First-principles data

Crystal, Symmetry, System, Theory, Remark, ⁹¹Zr quadrupole coupling constant CQ [MHz]
monoclinic ZrO2, P21/c, "W on Zr's site, charge 0, spin 1, about C1 symmetry, nucleus: Zr with 7 O at 2.06 to 2.26 Å, 3.45 Å from the atom with the most spin", PBEsol on HSE06 geometries, not checked against measurements, -22.7